Calculations on the reaction O-Si(NCO)3* + H2O → O-Si(NCO)2(OH)* + HNCO (co-reactant's ligand exchange; following O-H* + Si(NCO)4 → O-Si(NCO)3* + HNCO; the grafted Si is bonded to one O of the surface) on (101) surface of α-cristobalite SiO2 with 4.9 Q³ silanols per nm² (periodic cell with a 1.63 nm² cross section) with r2SCAN+rVV10 yield a change in zero-point energy from the adsorbed initial state to the transition state of -0.10 eV, a ΔZPE (separated reactants → transition state) of 0.02 eV, a zero-point vibrational energy (ZPVE) correction to the adsorption energy prior to reaction of 0.11 eV and a ZPE(separated products) − ZPE(separated reactants) of 0.03 eV.
Calculations on (CH3)3CNH2* → (CH3)3CNH* + H* on ethylbenzene-precovered Mo(110) (1.7 molecules/nm²) (1.75 nm² cell, PhEt: ethylbenzene) with optB88-vdW//rev-vdW-DF2 (remark: the same calculation in rev-vdW-DF2 missed its lab check on clean surfaces' barriers; the barrier may be too high, as the path starts above the reactants' lowest state; the layer rearranges into a higher form than its reference, and a lower one may exist; the search may have missed a lower arrangement of the layer; the clean surface's cell may differ in width) yield a ΔΔE_TS (covered − clean, each vs. gas phase) of 0.39 eV.
Calculations on antipolar orthorhombic (Pbca) Hf0.5Zr0.5O2 with Ba on 3.12% of the cation sites and compensating vacancies on 1.56% of the O sites (clamped to the polar phase's (001) plane at -1% biaxial strain, in its own lowest orientation, one quasi-random Zr16Hf15BaO63 cell) with HSE06 on r2SCAN+rVV10 geometries (remark: not checked against measurements) yield a total energy relative to the ferroelectric orthorhombic (Pca2_1) film of -18.6 meV per formula unit.
With B2GP-PLYP-D3(BJ)//ωB97X-D3(BJ), we obtain for the gas-phase dissociation TaO(OH)(OtBu)2 → TaO(OH)(OtBu) + OtBu (remark: not checked against measurements) a BDE(0 K) of 5.33 eV.
Calculations on the reaction AlH3(N(CH3)3)* → AlH3* + N(CH3)3* on Al-terminated θ-CuAl2(001) precovered with 21.9 Cu per nm² (1.46 nm² cell) with harmonic transition-state theory on rev-vdW-DF2 (remark: this method missed its lab check on clean surfaces' barriers; the surface itself rearranges; the layer rearranges into a lower form than its reference; an adsorbed state may be short-lived; it may split as it lands; the layer has a lower arrangement that the search missed; counts from the reactant's rearranged layer; the layer is metastable; may be too fast, as any rise to the separated fragments isn't counted) yield a log10 of the rate constant of the forward reaction in s⁻¹ at 200 °C of 5.7, a log10 of the rate constant of the forward reaction in s⁻¹ at 300 °C of 7.0 and a log10 of the rate constant of the forward reaction in s⁻¹ at 400 °C of 8.0.
With rev-vdW-DF2, we obtain for an ordered monolayer of the carboxylic acid C12H22O2 (R-COOH → RCOO* + ½ H2, R = undec-10-enyl) on clean NiAl(110) surface (3.46 × 10¹⁴ molecules/cm², 2 per cell) (remark: this kind of calculation missed its lab check; such changes were mostly too negative) an overlayer-induced change in work function ΔW of -1.37 eV.
With r2SCAN+rVV10//rev-vdW-DF2, we obtain for CHC* dissociation to C2* + H* on the RuAl(110) surface exposing both Al and Ru (remark: the same calculation in rev-vdW-DF2 missed its lab check; the slab's lower magnetic state isn't used) a forward activation barrier from the adsorbed reactant of 1.20 eV.
With rev-vdW-DF2, we obtain for CH3CH2O* on cod-precovered Ru(0001) (1.3 cod/nm²) (1.59 nm² cell, cod: 1,5-cyclooctadiene) a nearest-neighbour O_ads–Ru_surf distance of 2.15 angstrom, a d_C–H of the adsorbed species of 1.10 angstrom, an adsorbate C–C bond length of 1.51 angstrom and a d_C–O of the adsorbed species of 1.44 angstrom.
With optB88-vdW//rev-vdW-DF2, we obtain for the surface reaction SiH3CH3(ads) → SiH2CH3(ads) + H(ads) on Ni/Si-terminated NiSi(111) initially covered with PF3 at 2.6 per nm² (simulation cell of 1.16 nm² in the surface plane) (remark: the same calculation in rev-vdW-DF2 missed its lab check on clean surfaces' barriers) a forward activation barrier from the adsorbed reactant of 0.66 eV, an energy of the activated complex relative to the reactant in the gas phase of 0.19 eV and a ΔΔE_TS (covered − clean, each vs. gas phase) of 0.32 eV.
With r2SCAN, we obtain for S on O's site next to S on O's site in monoclinic HfO2 in P21/c (in its lowest form at each charge) (remark: not checked against measurements) a lowest eigenvalue of the elastic dipole tensor in charge state +2, with the Fermi level at the VBM (positive for lattice expansion) of 1.4 eV, a middle of the three eigenvalues of the elastic dipole P, charge state q = +2, Fermi level pinned at the VBM, P > 0 for expansion of 13.5 eV and a highest elastic dipole principal value for the defect with charge +2, Fermi level at the top of the valence band (expansion positive) of 32.4 eV.
Calculations on the reaction of Hf(N(CH3)2)4 with SiH(CH3)3 in the gas phase to give HfH(N(CH3)2)3 and Si(CH3)3(N(CH3)2) with r2SCAN-D4//ωB97X-D3(BJ) (remark: not checked against measurements) yield an enthalpy of the singlet transition state relative to the separated reactants at 298 K of 44.7 kJ/mol.
With HSE06 ΔSCF on r2SCAN+rVV10 geometries, we obtain for a surface O atom (bonded to 3 Al, and to Ta of the adsorbate; level with the adsorbate-free surface's top heavy atom; one of 3 alike) beside intact adsorbed TaF5 on bare α-Al2O3 (0001) substrate (coverage = 0.73/nm2) (remark: its lab check passed, but had no case like this) an O 1s BE (vs. E_vac of the adsorbate-free surface, one-point calibration to experiment) of 536.38 eV and an oxygen 1s core-electron binding energy shift (ΔCEBE) from the same level in the substrate of 1.14 eV.
Calculations on an ordered monolayer of the phosphonic acid C10H6F17O3P (R-PO(OH)2 → RPO3H* + H*, R = 1H,1H,2H,2H-perfluorodecyl, H* on a surface anion) on adsorbate-free monoclinic ZrO2(001) surface (2.48 × 10¹⁴ molecules/cm², 2 per cell) with rev-vdW-DF2 (remark: this kind of calculation missed its lab check; such tilts were far too large; protons moved, so the layer isn't quite the equation's product; includes a rearrangement of the surface) yield an average inclination of the tails to the substrate normal of 51 degrees.
With RPBE, we obtain for a single Mn adatom on Ir(100) (remark: the same calculation in r2SCAN+rVV10 missed its lab check on metal adatoms) an energy of adsorption from the free atom (negative for stable adsorption) of -4.026 eV.
Calculations on GaAlAs2 (P-4m2) with a substitutional Cd concentration of 6.8×10²⁰/cm³ (6.25% of Ga lattice sites) (neutral dopants arranged periodically in an ordered alloy, fixed undoped r2SCAN cell, without spin-orbit interaction) with TASK on r2SCAN geometries (remark: not checked against measurements) yield a doped-to-undoped band velocity ratio at the Fermi surface, corrected for supercell band folding of 0.93, a retained spectral weight (unfolded band, Fermi surface) of 85 %, a contribution of cadmium orbitals to the band on the Fermi surface (FS) of 4.4 % and a projected weight of the undoped band on the atom to be replaced, at the Fermi surface of 0.9 %.
Calculations on Ni on C's site in C in Fd-3m (charge -2, spin 1, about C3v symmetry, nucleus: C with 4 C at 1.48 to 1.56 Å, 2.51 Å from the atom with the most spin, mean of 3 alike) with r2SCAN on HSE06 geometries yield a spin-up minus spin-down electron count in the atom's Voronoi cell of 0.013 electrons.
Calculations on an ordered monolayer of the phosphonic acid C12H27O3P (R-PO(OH)2 → RPO3H* + H*, R = dodecyl, H* on a surface anion) on bare tetragonal SrTiO3(001), SrO-ended (4.95 molecules per nm², 3 per cell) with rev-vdW-DF2 (remark: not checked against measurements) yield a reaction energy per molecule relative to the uncoated surface and gas-phase molecules (negative = favorable) of -3.65 eV and a ΔE_rxn per unit area (vs uncoated surface + gas, negative if exothermic) of -18.1 eV/nm².
With DD-PBE0 on HSE06 geometries, we obtain for B on Mg's site next to B on Mg's site in MgO in Fm-3m (charge +1, spin 1/2, about C2 symmetry, nucleus: B with 3 O at 1.43 to 1.49 Å, 1 B at 1.82 Å and 3 Mg at 2.43 to 2.44 Å, part of the defect and with the most spin, mean of 2 alike) (remark: this charge is never the stable one) an isotropic ¹¹B hyperfine coupling constant of 183 MHz, a ¹¹B anisotropic hyperfine constant b (A∥ = a + 2b) of 28.9 MHz, a nuclear quadrupole coupling constant of ¹¹B of -0.63 MHz and a spin-up minus spin-down electron count in the atom's Voronoi cell of 0.303 electrons.
With r2SCAN ΔSCF on HSE06 geometries, we obtain for a Si atom (bonded to 5 O at 1.66 to 1.80 Å; 2.6 Å from the defect's centre; 0.5 Å into the amorphous SiO2 from the interface) at an O vacancy (charge +2; 2.0 Å into the amorphous SiO2 from the interface) in a stack of monoclinic HfO2(001)/amorphous SiO2 stack (remark: atoms' shifts narrowly missed their lab check; one small model of the interface; atoms move off their sites; the frozen core made Si's shifts 12% too large in test molecules) a ΔEB(Si 2p) referenced to the average line position inside the a-SiO2 layer without the defect of 0.02 eV.
With LDA on rescaled PBEsol geometries, we obtain for the [-111]-oriented step edge on the (211) face of tungsten (W) in Im-3m (obtained from the unreconstructed stepped (523) surface with single-layer steps and 11.2 Å terraces) (remark: rough, as it depends on the slab's thickness; such dipoles came out smaller than the few measured ones) a dipole moment per step-edge period μ_step (positive for a work function decrease) of -0.034 D.
With r2SCAN, we obtain for N on O's site near the interface of amorphous Al2O3 on amorphous In3GaZn2O8 (0.1 Å into the amorphous In3GaZn2O8 from interface 1, at a site bonded to 1 Al + 1 Ga + 1 In, Fermi level at the VBM of amorphous In3GaZn2O8, against N2 molecules and O2 molecules) (remark: one site in one model; includes a wider rearrangement of the stack; an unsure charge correction; its depth differs with its charge; not checked against measurements) a formation energy, charge state +3 of 1.30 eV.
With r2SCAN, we obtain for an In atom (bonded to 4 O; to 5 O without the defect; 3.07 Å from the defect) at interstitial H (charge -1; as a hydroxyl; nearest metals In at 2.5 Å, In at 2.7 Å, In at 2.9 Å, In at 2.9 Å and In at 3.1 Å) in amorphous In2O3 (remark: not checked against measurements; a learned potential made the glass; the structure isn't a minimum in HSE06; it may ionize in a larger cell; metals trap two of the electrons, and in HSE06 such forms are almost never as stable as charge +1; without the cell's charged background, about 0.2 eV higher per unit of positive charge; with the core hole its sign may differ) an In 1s BE shift (initial state only) vs. mean In BE of the defect-free film of 0.29 eV and an initial-state In 1s core-level binding energy shift relative to the same atom in the defect-free structure of 0.42 eV.
Calculations on a metal with a share of the trapped electrons at interstitial H (charge -1; with two electrons trapped on metals) in amorphous In-Ga-Zn oxide (In:Ga:Zn = 2:1:3) with LAK on r2SCAN geometries (remark: such values missed their lab check, which had only other elements; a learned potential made the glass; some sites may ionize in a larger cell; some sites aren't minima in HSE06; most sites include a lasting rearrangement of the glass; most sites are probably less stable than at charge +1) yield a mean absolute nuclear quadrupole coupling constant C_Q of indium-115 across the 7 sites with 5 bonded oxygen neighbours of 322 MHz.
Calculations on wurtzite AlN with substitutional Si (8.33% of cations) and substitutional C (8.33% of anions) (no applied stress, one quasirandom Al44Si4C4N44 supercell, single-domain homogeneous reversal by way of the h-BN-type structure) with r2SCAN+rVV10 yield a transition-state volume per cation of 19.49 Å3, a c/a ratio at the saddle point of 1.284 and a calculated energy band gap (at the transition state) of 3.72 eV.
Calculations on the La_Hf-F_O associate in HZO (HfZrO4) in Pc (polar orthorhombic phase, Hf and Zr in alternate (001) planes, charge -2, on the O site with 2 Zr at 2.04 to 2.16 Å and 1 Hf at 2.13 Å, atom: Zr with 6 O at 2.10 to 2.54 Å and 1 F at 2.17 Å, 2.2 Å from the defect) with HSE06 ΔSCF on r2SCAN geometries (remark: such values missed their lab check, which had only other elements) yield a Zr 3d BE shift vs. pristine crystal of -2.30 eV.
Calculations on the point defect W_i in cubic gallium(III) arsenide (charge +2, spin 1, about C3v symmetry, nucleus: W with 4 Ga at 2.56 to 2.69 Å and 6 As at 2.78 to 2.85 Å, part of the defect and with the most spin) with r2SCAN on HSE06 geometries yield a spin-up minus spin-down electron count in the atom's Voronoi cell of 1.375 electrons.
Calculations on an ordered monolayer of the thiol C11H24S (R-SH → RS* + ½ H2, R = undecyl) on clean aluminum (111) surface (4.84 × 10¹⁴ molecules/cm², 1 per cell) with rev-vdW-DF2 yield a number of gauche defects in the chains of 0 per cell, an average number of bonds between adsorbate and surface, Nb of 2 per molecule and a mean d(S_mol–Al_surf) of 2.45 angstrom.
With r2SCAN, we obtain for Mo substituting for Al at the coincidence interface of NiAl(110) with N-terminated wurtzite AlN(000-1) (one solute atom per 0.93 nm², matched at 8:11 surface cells, rotated by 12.4°, AlN strained by 3.7% and -2.7%) (remark: not checked against measurements; an idealized interface, with no sites tried inside the AlN) an energy of the solute at its most stable segregation site minus that on a substitutional site in bulk NiAl of -0.52 eV.
Calculations on an O atom (bonded to 1 In and 2 Ga; 3.94 Å from the defect) at interstitial H (charge -1; as a hydroxyl; nearest metals Ga at 2.6 Å, In at 2.7 Å, In at 2.7 Å, In at 2.8 Å and Ga at 3.0 Å) in a-InGaO (In:Ga = 2:1) with HSE06 on r2SCAN geometries (remark: such values missed their lab check; a learned potential made the glass; it may ionize in a larger cell; metals trap two of the electrons, and in HSE06 such forms are almost never as stable as charge +1) yield a ¹⁷O quadrupolar coupling constant C_Q of 3.45 MHz.
With rev-vdW-DF2 on r2SCAN+rVV10 geometries, we obtain for single Sc atom on free-standing ML 1H-MoTe2 with one empty Te column (remark: the same calculation in r2SCAN+rVV10 missed its lab check) a transition-state energy for penetration relative to the free atom of -3.54 eV and an energy of the penetration transition state referenced to the adatom on the pristine sheet of -1.83 eV.
With TASK, we obtain for interstitial oxygen near the interface between amorphous ZrO2 and the underlying amorphous SiO2 (located 0.4 Å inside the amorphous ZrO2 layer from interface 1, coordinated by 1 O + 1 Zr at charge +2 and by 1 Si + 1 Zr at charge -2) (remark: one site in one model; the glass itself may hold the carrier; includes a wider rearrangement of the stack; not converged with the cell's size; the same calculation in HSE06 missed its lab check) a (+1/0) charge transition level above the a-ZrO2 VBM of 0.90 eV and a (0/-2) charge transition level above the a-ZrO2 VBM of 0.67 eV.
With PBEsol, we obtain for the band of the torsion of OH bonded to Si (2 modes per cell) at the reacting site after the step O-H* + MoO2Cl2 → O-MoO2Cl* + HCl on Si0.5Ge0.5(100), dimers OH-terminated on Si and H-terminated on Ge, alternating sides along the row (lateral cell size 1.2 nm²) (remark: one random arrangement of the alloy; the product may have lower forms) an intensity-weighted average harmonic wavenumber of 469 1/cm.